Computed values

[DFT-r2SCAN] filled skutterudite CaOs₄Sb₁₂ (No. 204): net transport spin polarization along the majority-spin direction = 0.00 %, smallest principal value of the plasma frequency tensor = 2.08 eV, highest Drude plasma frequency along any direction = 2.08 eV, ρ × λ = 26.6 10⁻¹⁶ Ω m², ρλ along the best axis = 26.6 10⁻¹⁶ Ω m², resistivity scaling figure of merit ρ0 × λ (worst axis) = 26.6 10⁻¹⁶ Ω m²
[DFT-r2SCAN] ZrAl₄C₄ (No. 164): net transport spin polarization along the majority-spin direction = 0.00 %, smallest principal value of the plasma frequency tensor = 0.40 eV, highest Drude plasma frequency along any direction = 0.84 eV, ρ × λ = 204.3 10⁻¹⁶ Ω m², ρλ along the best axis = 159.9 10⁻¹⁶ Ω m², resistivity scaling figure of merit ρ0 × λ (worst axis) = 459.3 10⁻¹⁶ Ω m²
[DFT-r2SCAN] CrB-type vanadium monoboride (No. 63): net transport spin polarization along the majority-spin direction = 0.00 %, smallest principal value of the plasma frequency tensor = 3.51 eV, highest Drude plasma frequency along any direction = 4.44 eV, ρ × λ = 13.5 10⁻¹⁶ Ω m², ρλ along the best axis = 11.9 10⁻¹⁶ Ω m², resistivity scaling figure of merit ρ0 × λ (worst axis) = 17.9 10⁻¹⁶ Ω m²
[r²SCAN+rVV10] La5Sb4Te (Immm): net transport spin polarization along the majority-spin direction = 0.00 %, rms Fermi velocity = 6.15 10⁵ m/s, smallest principal value of the plasma frequency tensor = 2.52 eV, ρ × λ = 42.5 10⁻¹⁶ Ω m², ρλ along the best axis = 37.4 10⁻¹⁶ Ω m², resistivity scaling figure of merit ρ0 × λ (worst axis) = 48.9 10⁻¹⁶ Ω m²
[DFT-r2SCAN] Pt₂AuZn (No. 123): net transport spin polarization along the majority-spin direction = 0.00 %, smallest principal value of the plasma frequency tensor = 7.21 eV, highest Drude plasma frequency along any direction = 7.52 eV, ρ × λ = 8.9 10⁻¹⁶ Ω m², ρλ along the best axis = 8.3 10⁻¹⁶ Ω m², resistivity scaling figure of merit ρ0 × λ (worst axis) = 10.5 10⁻¹⁶ Ω m²
[DFT-r2SCAN] Bi₃Te₂S₂ (No. 12): net transport spin polarization along the majority-spin direction = 0.00 %, smallest principal value of the plasma frequency tensor = 1.52 eV, highest Drude plasma frequency along any direction = 4.00 eV, ρ × λ = 32.7 10⁻¹⁶ Ω m², ρλ along the best axis = 18.5 10⁻¹⁶ Ω m², resistivity scaling figure of merit ρ0 × λ (worst axis) = 95.4 10⁻¹⁶ Ω m²
[DFT-r2SCAN] W₅Ge₃ (No. 140): net transport spin polarization along the majority-spin direction = 0.00 %, smallest principal value of the plasma frequency tensor = 3.19 eV, highest Drude plasma frequency along any direction = 3.32 eV, ρ × λ = 17.2 10⁻¹⁶ Ω m², ρλ along the best axis = 16.9 10⁻¹⁶ Ω m², resistivity scaling figure of merit ρ0 × λ (worst axis) = 17.7 10⁻¹⁶ Ω m²
[DFT-r2SCAN] Y₃C₂ (No. 164): net transport spin polarization along the majority-spin direction = 0.00 %, smallest principal value of the plasma frequency tensor = 1.05 eV, highest Drude plasma frequency along any direction = 2.53 eV, ρ × λ = 32.7 10⁻¹⁶ Ω m², ρλ along the best axis = 23.8 10⁻¹⁶ Ω m², resistivity scaling figure of merit ρ0 × λ (worst axis) = 130.9 10⁻¹⁶ Ω m²
[DFT-r2SCAN] Sr₃Ir (No. 62): net transport spin polarization along the majority-spin direction = 0.00 %, smallest principal value of the plasma frequency tensor = 1.84 eV, highest Drude plasma frequency along any direction = 2.55 eV, ρ × λ = 39.6 10⁻¹⁶ Ω m², ρλ along the best axis = 30.1 10⁻¹⁶ Ω m², resistivity scaling figure of merit ρ0 × λ (worst axis) = 50.9 10⁻¹⁶ Ω m²
[r²SCAN+rVV10] Hf₅GaSn₃ (No. 193): net transport spin polarization along the majority-spin direction = 0.00 %, rms Fermi velocity = 3.62 10⁵ m/s, smallest principal value of the plasma frequency tensor = 2.36 eV, ρ × λ = 22.3 10⁻¹⁶ Ω m², ρλ along the best axis = 15.2 10⁻¹⁶ Ω m², resistivity scaling figure of merit ρ0 × λ (worst axis) = 29.0 10⁻¹⁶ Ω m²
[r²SCAN+rVV10] Pd₃Pb₂S₂ (No. 199): net transport spin polarization along the majority-spin direction = 0.00 %, rms Fermi velocity = 2.58 10⁵ m/s, smallest principal value of the plasma frequency tensor = 1.85 eV, ρ × λ = 41.3 10⁻¹⁶ Ω m², ρλ along the best axis = 41.3 10⁻¹⁶ Ω m², resistivity scaling figure of merit ρ0 × λ (worst axis) = 41.3 10⁻¹⁶ Ω m²
[r²SCAN+rVV10] MoCr₂ (No. 227): net transport spin polarization along the majority-spin direction = 0.00 %, rms Fermi velocity = 2.12 10⁵ m/s, smallest principal value of the plasma frequency tensor = 3.45 eV, ρ × λ = 9.9 10⁻¹⁶ Ω m², ρλ along the best axis = 9.9 10⁻¹⁶ Ω m², resistivity scaling figure of merit ρ0 × λ (worst axis) = 9.9 10⁻¹⁶ Ω m²
[DFT-r2SCAN] Ti3C2 MXene (P63/mmc): net transport spin polarization along the majority-spin direction = 0.00 %, smallest principal value of the plasma frequency tensor = 2.04 eV, highest Drude plasma frequency along any direction = 3.15 eV, ρ × λ = 23.4 10⁻¹⁶ Ω m², ρλ along the best axis = 19.0 10⁻¹⁶ Ω m², resistivity scaling figure of merit ρ0 × λ (worst axis) = 43.6 10⁻¹⁶ Ω m²
[r²SCAN+rVV10] Sc₂BiSe (No. 166): net transport spin polarization along the majority-spin direction = 0.00 %, rms Fermi velocity = 4.89 10⁵ m/s, smallest principal value of the plasma frequency tensor = 2.92 eV, ρ × λ = 18.1 10⁻¹⁶ Ω m², ρλ along the best axis = 15.4 10⁻¹⁶ Ω m², resistivity scaling figure of merit ρ0 × λ (worst axis) = 28.3 10⁻¹⁶ Ω m²
[DFT-r2SCAN] La₃ZnGa₂ (No. 164): net transport spin polarization along the majority-spin direction = 0.00 %, smallest principal value of the plasma frequency tensor = 2.86 eV, highest Drude plasma frequency along any direction = 2.98 eV, ρ × λ = 25.0 10⁻¹⁶ Ω m², ρλ along the best axis = 23.0 10⁻¹⁶ Ω m², resistivity scaling figure of merit ρ0 × λ (worst axis) = 26.1 10⁻¹⁶ Ω m²
[DFT-r2SCAN] Y₂Ni₃Rh (No. 166): net transport spin polarization along the majority-spin direction = 0.00 %, smallest principal value of the plasma frequency tensor = 3.69 eV, highest Drude plasma frequency along any direction = 3.70 eV, ρ × λ = 11.2 10⁻¹⁶ Ω m², ρλ along the best axis = 11.1 10⁻¹⁶ Ω m², resistivity scaling figure of merit ρ0 × λ (worst axis) = 11.4 10⁻¹⁶ Ω m²
[r²SCAN+rVV10] Ta3Te4 (P63/m): net transport spin polarization along the majority-spin direction = 0.00 %, rms Fermi velocity = 2.94 10⁵ m/s, smallest principal value of the plasma frequency tensor = 0.63 eV, ρ × λ = 40.9 10⁻¹⁶ Ω m², ρλ along the best axis = 15.0 10⁻¹⁶ Ω m², resistivity scaling figure of merit ρ0 × λ (worst axis) = 306.5 10⁻¹⁶ Ω m²
[DFT-r2SCAN] Ca₂PtAg (No. 11): net transport spin polarization along the majority-spin direction = 0.00 %, smallest principal value of the plasma frequency tensor = 3.28 eV, highest Drude plasma frequency along any direction = 4.40 eV, ρ × λ = 21.3 10⁻¹⁶ Ω m², ρλ along the best axis = 17.6 10⁻¹⁶ Ω m², resistivity scaling figure of merit ρ0 × λ (worst axis) = 31.0 10⁻¹⁶ Ω m²
[DFT-r2SCAN] Ba₃PbBi₂O₉ (No. 12): net transport spin polarization along the majority-spin direction = 0.00 %, smallest principal value of the plasma frequency tensor = 2.17 eV, highest Drude plasma frequency along any direction = 2.44 eV, ρ × λ = 61.0 10⁻¹⁶ Ω m², ρλ along the best axis = 53.1 10⁻¹⁶ Ω m², resistivity scaling figure of merit ρ0 × λ (worst axis) = 67.5 10⁻¹⁶ Ω m²
[DFT-r2SCAN] Na₂In₃Ge (No. 8): net transport spin polarization along the majority-spin direction = 0.00 %, smallest principal value of the plasma frequency tensor = 3.16 eV, highest Drude plasma frequency along any direction = 4.32 eV, ρ × λ = 27.5 10⁻¹⁶ Ω m², ρλ along the best axis = 20.6 10⁻¹⁶ Ω m², resistivity scaling figure of merit ρ0 × λ (worst axis) = 36.3 10⁻¹⁶ Ω m²
[DFT-r2SCAN] molybdenum nickel boride (No. 71): net transport spin polarization along the majority-spin direction = 0.00 %, smallest principal value of the plasma frequency tensor = 3.23 eV, highest Drude plasma frequency along any direction = 3.49 eV, ρ × λ = 17.3 10⁻¹⁶ Ω m², ρλ along the best axis = 15.8 10⁻¹⁶ Ω m², resistivity scaling figure of merit ρ0 × λ (worst axis) = 18.2 10⁻¹⁶ Ω m²
[DFT-r2SCAN] ReSi (P213): net transport spin polarization along the majority-spin direction = 0.00 %, smallest principal value of the plasma frequency tensor = 3.66 eV, highest Drude plasma frequency along any direction = 3.66 eV, ρ × λ = 13.2 10⁻¹⁶ Ω m², ρλ along the best axis = 13.2 10⁻¹⁶ Ω m², resistivity scaling figure of merit ρ0 × λ (worst axis) = 13.2 10⁻¹⁶ Ω m²
[DFT-r2SCAN] CrRu₃ (No. 194): net transport spin polarization along the majority-spin direction = 21 %, smallest principal value of the plasma frequency tensor = 4.64 eV, highest Drude plasma frequency along any direction = 5.70 eV, ρ × λ = 9.3 10⁻¹⁶ Ω m², ρλ along the best axis = 6.9 10⁻¹⁶ Ω m², resistivity scaling figure of merit ρ0 × λ (worst axis) = 11.4 10⁻¹⁶ Ω m²
[r²SCAN+rVV10] YCu₂Ge₂ (No. 139): net transport spin polarization along the majority-spin direction = 0.00 %, rms Fermi velocity = 8.03 10⁵ m/s, smallest principal value of the plasma frequency tensor = 4.41 eV, ρ × λ = 18.3 10⁻¹⁶ Ω m², ρλ along the best axis = 17.9 10⁻¹⁶ Ω m², resistivity scaling figure of merit ρ0 × λ (worst axis) = 18.6 10⁻¹⁶ Ω m²